Calculated properties

## MgPdW2O8 (P42/mmc), start: HSE06
derived from G₀W₀@HSE06 results
E$_{g}$(G0W0) − E$_{g}$(HSE06): 1.60 eV

## CsCuHfS$_{3}$ (10$\bar{2}$) (P2$_{1}$/m, no. 11)
DFT (r2SCAN) results
surface energy per unit area: 0.41 J m-2

## O$_{6}$Os$_{2}$Sr (P$\bar{3}$1m, no. 162)
DFT (r2SCAN) results
calculated E$_{g}$: 1.11 eV

## FeNb$_{11}$O$_{12}$ (I4/mmm, no. 139)
DFT (r2SCAN) results
largest local moment: 3.12 Bohr magnetons
μ_0M_s: 0.00 T
Fermi-level spin polarization magnitude: 0.00 %
energy gain of the FM state over the most stable alternative spin configuration: -43 meV per magnetic atom

## ZnPd2SiO5 (P2/c)
DFT (r2SCAN) results
formation enthalpy: -1.57 eV per atom

## NbSn$_{2}$Ti (Pmm2, no. 25)
DFT (r2SCAN) results
formation enthalpy: -0.25 eV per atom

## BiScTe$_{3}$ (R3m, no. 160)
r2SCAN+rVV10 results
calculated E$_{g}$: 1.40 eV

## S$_{3}$Zn$_{2}$ (Pna2$_{1}$, no. 33)
r2SCAN+rVV10 results
total magnetic moment per atom: 0.00 μB per atom